First-principles data

At the ωB97M-V//ωB97X-D3(BJ) level, the gas-phase dissociative electron attachment e⁻ + BCl(NMe3) → B(NMe3) + Cl⁻ (remark: not checked against measurements) shows a thermochemical threshold at 0 K of 1.36 eV.
According to harmonic transition-state theory on r²SCAN+rVV10//rev-vdW-DF2, the reaction acac* → CH3C(CH)O* + CH3CO* on Al/Rh-terminated RhAl(110) (acac: acetylacetonate) (remark: the same calculation in rev-vdW-DF2 missed its lab check on barriers) has a log10 of the forward rate constant in s⁻¹ at 200 °C of 7.0, a log10 of the forward rate constant in s⁻¹ at 300 °C of 8.2, a log10 of the forward rate constant in s⁻¹ at 400 °C of 9.0 and a log₁₀(k_−1/s⁻¹), reverse step, per site with θ = 1 for each reacting adsorbate, T = 300 °C of 6.1.
At the RPBE ΔSCF on r²SCAN+rVV10 geometries level, a surface Ru atom (bonded to H and 9 Ru; level with the adsorbate-free surface's top heavy atom; one of 2 alike) beside the adsorbed product of the step NH2* → NH* + H* (earlier: NH2 is adsorbed alone) on bare (0001)-oriented ruthenium surface (coverage 0.99 × 10¹⁴ cm⁻²) (remark: the product may have lower forms) shows an EB(Ru 3d5/2) (EF = 0, calibrated to one experimental line) of 279.72 eV and a ruthenium 3d5/2 core-electron binding energy shift (ΔCEBE) from the same level in the substrate of -0.28 eV.
According to HSE06 on r²SCAN geometries, an O atom (bonded to 3 Ga at 1.83 to 2.05 Å) in amorphous Ga2O3 (defect-free, quenched sample 1) (remark: such values missed their lab check; a learned potential made the glass) has an electric quadrupole coupling constant C_Q of the O-17 nucleus of -5.35 MHz.
At the RPBE level, cobalt cluster containing 2 atoms, supported on platinum(111) (most favorable adsorption geometry found, cluster unreacted with the surface) (remark: the same calculation in r2SCAN+rVV10 missed its lab check) shows a cluster binding energy per atom vs. separated adatoms on the surface (positive = bound) of 0.06 eV, a ΔE for detaching one adatom to infinite separation on the surface of 0.11 eV, a ΔE per atom relative to bulk metal of 0.88 eV and a per-atom atomisation energy of the adsorbed cluster into gas-phase atoms, leaving the clean slab of 3.47 eV.
According to harmonic transition-state theory on optB88-vdW//rev-vdW-DF2, the elementary step WO(C₂H₅)Cl₃* + * → WO(C₂H₄)Cl₃* + H* on W(110) (remark: the same calculation in rev-vdW-DF2 missed its lab check on barriers) has a log10 of the forward rate constant in s⁻¹ at 200 °C of 4.8, a log10 of the forward rate constant in s⁻¹ at 300 °C of 5.9 and a log10 of the forward rate constant in s⁻¹ at 400 °C of 6.7.
According to HSE06 hybrid DFT, Sr on Ge's site in GeSi3 (space group P-4m2) (an ordered alloy, with the pure elements as reservoirs) (remark: not checked against measurements) has a formation energy (EF = Eg/2) of 3.43 eV, a lowest-formation-energy charge state at midgap of 0.00 e, a defect formation energy ΔHD,q (q = +1, EF = EV) of 3.20 eV, a defect formation energy ΔHD,q (q = 0, EF = EV) of 3.43 eV, a defect formation energy ΔHD,q (q = -1, EF = EV) of 3.93 eV and a defect formation energy ΔHD,q (q = -2, EF = EV) of 4.75 eV.
At the r²SCAN+rVV10 level, ZnCl₂ on hydroxylated wurtzite-phase ZnO(0001) carrying 5.6 μ-OH groups per nm² (molecular adsorption, coverage 0.92 nm⁻²) (remark: the slab has an unscreened polarization field; a bond of the surface opens) shows an adsorbate net charge from Bader analysis of -0.09 e and a vacuum energy level shift on adsorption of 2.60 eV.
According to rev-vdW-DF2, the elementary step CHCCH* + * → CHCC* + H* on Mo(111) (remark: not checked against measurements) has a ΔE of reaction with adsorbates at infinite separation of -0.24 eV.
At the a collision-limit estimate on PBE0-D3(BJ) level, the gas-phase reaction W(CO)5(SMe2) → W(CO)5 + Me2S (remark: not checked against measurements) shows a log10 of the upper-bound first-order rate constant (s⁻¹) in the high-pressure limit at 200 °C of 0.9, a log10 of the upper-bound first-order rate constant (s⁻¹) in the high-pressure limit at 300 °C of 4.0 and a log10 of the upper-bound first-order rate constant (s⁻¹) in the high-pressure limit at 400 °C of 6.2.
According to PBEsol on r²SCAN+rVV10 geometries, a tetragonal PbZr₀.₅Ti₀.₅O₃(001) thin film (space group P4mm) with aluminum (001) top and bottom electrodes shorted together (17 cation planes thick, ending in PbO, ordered alloy, fcc Al strained to fit the film, abrupt single-domain model) (remark: not checked against measurements; an electrode reconstructed) has a through-thickness electric field in the film (positive along P, negative against it) of -1.9 MV/cm.
According to LDA on r²SCAN+rVV10 geometries, a slab of hexagonal wurtzite Al₀.₆₇Sc₀.₃₃N(0001) in contact on both sides with the (0001) surface of short-circuited zirconium electrodes (t = 8 cation layers, cation-ordered alloy (minority species in zigzag chains), Zr (hcp) strained to lattice-match the film, monodomain state) (remark: the same calculation in HSE06 missed its lab check; an interface reacted; a band edge may be pinned at the Fermi level) has an electron barrier Φe at the interface with negative bound polarization charge of 0.14 eV, a Schottky barrier for electrons ΦBn (P toward the contact) of 0.20 eV, a p-type SBH (polarization away from the interface) of 2.56 eV and a Φp (P pointing toward the interface) of 2.50 eV.
According to HSE06 on r²SCAN geometries, a Zn atom (with a share of the trapped electrons; neighbours O at 1.92 and 1.95 Å; nearest metal Ga at 2.45 Å; 1.55 Å from the defect) at an O vacancy (charge 0; the missing O was bonded to 1 In, 1 Ga and 1 Zn; nearest metals Zn at 1.5 Å, Ga at 1.7 Å, In at 2.1 Å, Ga at 2.9 Å and Zn at 3.5 Å) in In-Ga-Zn oxide (amorphous, 2:1:1 metal atomic ratio) (remark: such values missed their lab check; a learned potential made the glass) has a nuclear quadrupole coupling constant C_Q of ⁶⁷Zn of 45.9 MHz and an asymmetry parameter η of the electric field gradient tensor of 0.50.
At the CCSD(T)//PBE0-D3(BJ) level, the gas-phase reaction InH2(OEt) → InH + EtOH (remark: not checked against measurements) shows a ΔH‡ (298 K), one step of 177.0 kJ/mol.
According to rev-vdW-DF2, the dissociation of adsorbed Al(CH₃)₃F into adsorbed Al(CH₃)₂F and CH₃ on the Al-terminated Al₃Ta(110) surface has a length of the breaking Al-C bond in the transition state of 2.93 Å, a modulus of the imaginary harmonic frequency of the transition structure on a rigid slab of 53 cm-1, a Bader charge on the adsorbate in the transition state (net) of -0.89 e and a zero-point energy correction to the forward activation energy of 0.03 eV.
According to r²SCAN + Landauer transport, fcc Cu asymmetric 52.2° Σ75 GB (3 -4 0)/(2 -11 10) with C segregation (lowest-lying configuration found, 4.17 solute atoms nm⁻²) (remark: this method missed its lab check on pure metals' clean boundaries; the solute changed the boundary's structure; a lower structure may exist) has a ΔRA relative to the clean boundary of 0.275 fΩ m², an AR of 0.470 fΩ m², an average probability of electron reflection of 35.5 % and a ballistic Landauer conductance per unit area of 0.7538 ×10¹⁵ S/m².
According to ωB97M-V//r²SCAN+rVV10, the reaction phenol → OPh* + H* (by O-H scission, opening one of the surface's Si-O bonds) on methylated amorphous SiO2 (a model of SiOCH), with 2.8 Si-CH3 and 1.4 OH per nm² (1.45 nm² cell) (remark: r2SCAN+rVV10 missed its lab check on barriers; one patch of a glass that a learned potential made; the slab may have a lower form) has an energy barrier with respect to the adsorbed state of 1.24 eV and an apparent barrier (transition state vs. separated reactants) of 0.35 eV.
At the PBEsol on HSE06 geometries level, interstitial H (charge -1; 0.6 Å into the amorphous SiO2 from the interface; nearest its centre are H at 0.0 Å, Si at 1.5 Å and O at 2.3 Å) in a stack of SiO₂-covered Si(111) (remark: atoms' shifts narrowly missed their lab check; one small model of the interface) shows a change in initial-state Si 2p binding energy caused by the defect at one atom 1.5 Å from its centre of -0.83 eV, a change in initial-state O 1s binding energy caused by the defect at one atom 2.3 Å from its centre of -1.15 eV, a defect-induced Si 2p XPS binding energy shift in the initial-state approximation for the one atom of the lower-valued of 2 types located 2.5 Å from the center of the defect of -1.03 eV, a defect-induced Si 2p XPS binding energy shift in the initial-state approximation for the one atom of the higher-valued of 2 types located 2.5 Å from the center of the defect of -0.63 eV, a change in initial-state O 1s binding energy caused by the defect at one atom 2.6 Å from its centre of -0.33 eV and a change in initial-state O 1s binding energy caused by the defect at one atom 2.7 Å from its centre of -0.50 eV.
At the HSE06 on r²SCAN geometries level, GaAs (F-43m) with Zn on 3.12% of the Ga sites (6.9×10²⁰ cm⁻³) (periodic array of neutral dopants, at the undoped r2SCAN lattice, no spin-orbit coupling) (remark: not checked against measurements) shows a dopant-induced VB edge shift (host-core reference) of 0.095 eV, a fraction of spectral weight preserved at the valence band edge of 98 %, a Zn-projected weight of the valence-band edge of 1.5 %, a ΔEC on doping (host-core aligned) of 0.061 eV, a CBM spectral weight of 97 % and a zinc character of the conduction band edge of 0.5 %.
At the PBE0-D3(BJ)/SMD//B3LYP-D4 level, the Si-N cleavage reaction in silicon nitride wet etching by aqueous OH⁻ (model cluster Si(NH₂)₃-NHSi(OH)₃) (3 added explicit waters, c(etchant) = 1 mol/L, along the associative path) (remark: this method missed its lab check) shows a Gibbs energy change ΔG for forming the prereaction complex from the separated reactants at 25 °C of -5.0 kJ/mol, a ΔG at 25 °C from the separated reactants to the first transition state (Si–O bond formation with hydrogen transfer) of 45.9 kJ/mol, a ΔG for forming the first intermediate, an adduct, from the separate reactants at 25 °C of 33.9 kJ/mol, a Gibbs free energy of the second intermediate (adduct) relative to the separated reactants at 25 °C of -10.6 kJ/mol, a G_rel of the 3rd TS (2 H transfers, T = 25 °C, separated reactants as reference) of 14.7 kJ/mol and an Int3 adduct free energy vs. free reactants (25 °C) of -5.7 kJ/mol.
At the PBE0-D3(BJ) level, gaseous Si(tBu)4 shows a dipole moment of the molecule, μ of 0.00 D, an orbital energy of the HOMO of -7.25 eV, a computed HOMO-LUMO energy gap of 7.04 eV, a ZPE of 1292.1 kJ/mol, a standard entropy S° at 298 K of 601 J/(mol K) and a harmonic wavenumber of the strongest infrared band of 3026 cm-1.
At the ωB97M-V//ωB97X-D3(BJ) level, the reaction La(SiH₃)₃(g) + e⁻ → La(SiH₃)₂(g) + SiH₃⁺(g) + 2e⁻ (remark: not checked against measurements) shows a thermochemical threshold at 0 K of 10.31 eV.
At the r²SCAN+rVV10 level, one molybdenum atom on an unsupported, defect-free monolayer of 1T-PtSe₂ (at the transition state for crossing the sheet) shows an out-of-plane distance from the centre plane of the sheet of 2.78 Å, a Bader effective charge of Mo, positive for electron loss of 0.76 e, a nearest-neighbour Mo–Se distance of 2.48 Å, a nearest-neighbour Mo–Pt distance of 2.86 Å and an E_def of the sheet of 0.54 eV.
At the rev-vdW-DF2 on r²SCAN+rVV10 geometries level, single Pt atom on freestanding 1T-SnS₂ monolayer with one S vacancy in the top S layer (remark: not checked against measurements; from below, a trap on the path costs more to leave) shows a crossing barrier from the upper face to the lower face, with the landed adatom as initial state of 1.72 eV and an activation energy for passing through the sheet from below, starting from the landing site of 1.66 eV.